[vdW-DF2] AlEt3 adsorbed on bare TiN(100), coverage 0.86 per nm², intact: minimum Al-N distance between adsorbate Al and surface N = 2.00 Å
[r²SCAN] chlorine atom replacing aluminum at the Σ3 [1-10](111) symmetric tilt grain boundary in RuAl of CsCl type, 0.62 nm² per solute atom (remark: not checked against measurements): min E_seg vs. substitutional solute in bulk RuAl (E_seg < 0: segregation favored) = -1.01 eV
[B2GP-PLYP-D3(BJ)//ωB97X-D3(BJ)] ion-pair process e⁻ + BCl2(NH3) → [BCl2]⁻ + [NH3]⁺ + e⁻ (gas phase) (remark: not checked against measurements): minimum energy thermochemically required for the reaction at 0 K = 9.87 eV
[GGA-PBEsol] amorphous SiO2 with 4.1 OH per nm², band of the Si-H stretch of SiH3 bonded to O (the lower in wavenumber of 2 such; one mode per cell) at the reacting site after the step O-H* + SiH3(NiPr2) → O-SiH3* + HNiPr2, 1.5 nm² cell (remark: one small patch, and a learned potential made the glass; the product may have lower forms): bond length averaged over the stretching bonds = 1.510 Å